First-principles data

A pair made of N in an interstitial position and an As atom occupying a Si lattice site in 4H-CSi (energetically preferred configuration in each charge state) was studied in DD-r²SCAN (remark: not checked against measurements), where its relaxation volume ΔV_rel of the +1 charge state, Fermi energy at the valence band edge equals 13.2 Å³, its relaxation volume for q = +1, E_F at the CBM equals 13.6 Å³, its ∂E^f/∂ε_biax, (001) plane, tensile ε > 0, q = +1, E_F = VBM equals -417 meV/%, its lowest slope of formation energy vs. tensile strain among defect orientations, uniaxial stress along [100], charge +1, Fermi level at the valence band maximum equals -225 meV/% and its upper limit over orientations of the formation energy vs. tensile strain slope, uniaxial stress along [100], charge +1, Fermi energy at the valence band edge equals -50 meV/%.